Computed values

Formula	Space group	measured	Method	Remark	Result
K4Nb(CN)8	I-4	-	DFT (r2SCAN)	the magnetic order is undecided	maximum atomic magnetic moment μ_max 0.40 Bohr magnetons; Js 0.03 T
Li10Fe9O19	P-1	-	r2SCAN+U	-	maximum atomic magnetic moment μ_max 3.95 Bohr magnetons; magnetic energy difference ΔE = E_other − EFM (lowest-energy other order) -76 meV per magnetic atom
LiMn2CuP2	P-4m2	-	DFT (r2SCAN)	-	maximum atomic magnetic moment μ_max 3.75 Bohr magnetons; Js 0.00 T; magnetic energy difference ΔE = E_other − EFM (lowest-energy other order) -470 meV per magnetic atom
FeF3	Immm	FeF3 (R-3c): saturation magnetisation = 0.004 T (300 K); FeF3 (pyrochlore, Fd-3m): ordered moment = 3.32 μB (for Fe, neutron diffraction)	PBE+U	-	maximum atomic magnetic moment μ_max 3.72 Bohr magnetons; Js 0.00 T; magnetic energy difference ΔE = E_other − EFM (lowest-energy other order) -10 meV per magnetic atom
RbCoO2	P212121	-	r2SCAN+U	-	maximum atomic magnetic moment μ_max 2.68 Bohr magnetons; Js 0.00 T; magnetic energy difference ΔE = E_other − EFM (lowest-energy other order) -245 meV per magnetic atom
SrMnN	P42/mmc	-	DFT (r2SCAN)	-	maximum atomic magnetic moment μ_max 3.09 Bohr magnetons; Js 0.00 T; unsigned degree of spin polarisation at EF 0.0 %; magnetic energy difference ΔE = E_other − EFM (lowest-energy other order) -180.3 meV per magnetic atom
Fe3V2WO12	Cc	-	r2SCAN+U	-	maximum atomic magnetic moment μ_max 3.92 Bohr magnetons; Js 0.00 T; magnetic energy difference ΔE = E_other − EFM (lowest-energy other order) -87 meV per magnetic atom
double perovskite NaBa2OsO6	-	saturation moment per atom = 0.02 μB (double perovskite)	DFT (r2SCAN)	-	maximum atomic magnetic moment μ_max 0.44 Bohr magnetons; Js 0.08 T; unsigned degree of spin polarisation at EF 97 %
LiMnTiBr6	P312	-	r2SCAN+U+rVV10	the magnetic order is undecided	maximum atomic magnetic moment μ_max 4.54 Bohr magnetons; Js 0.00 T; magnetic energy difference ΔE = E_other − EFM (lowest-energy other order) 0.0 meV per magnetic atom
Cr3O8	C2/m	-	r2SCAN+rVV10	-	maximum atomic magnetic moment μ_max 1.55 Bohr magnetons; Js 0.00 T; magnetic energy difference ΔE = E_other − EFM (lowest-energy other order) -6.6 meV per magnetic atom
cubic perovskite LaNiO3	-	-	DFT (r2SCAN)	-	maximum atomic magnetic moment μ_max 1.00 Bohr magnetons; Js 0.21 T; unsigned degree of spin polarisation at EF 100 %
LiCrF4	P2/c	-	r2SCAN+U	-	maximum atomic magnetic moment μ_max 2.36 Bohr magnetons; Js 0.56 T; magnetic energy difference ΔE = E_other − EFM (lowest-energy other order) 0.0 meV per magnetic atom
Li2EuSiS4	I-42m	-	DFT (PBE)	-	maximum atomic magnetic moment μ_max 6.85 Bohr magnetons; Js 0.50 T; magnetic energy difference ΔE = E_other − EFM (lowest-energy other order) 0.9 meV per magnetic atom
AlMoO3	R-3	-	r2SCAN+U+rVV10	-	maximum atomic magnetic moment μ_max 1.63 Bohr magnetons; Js 0.00 T
FeGaGe	P4/nmm	-	r2SCAN+rVV10	-	maximum atomic magnetic moment μ_max 2.08 Bohr magnetons; Js 0.00 T; unsigned degree of spin polarisation at EF 0.0 %; magnetic energy difference ΔE = E_other − EFM (lowest-energy other order) -56 meV per magnetic atom
MgFe2Mo2O8Cl2	C2/m	-	r2SCAN+U	-	maximum atomic magnetic moment μ_max 3.40 Bohr magnetons; Js 0.00 T; magnetic energy difference ΔE = E_other − EFM (lowest-energy other order) -17 meV per magnetic atom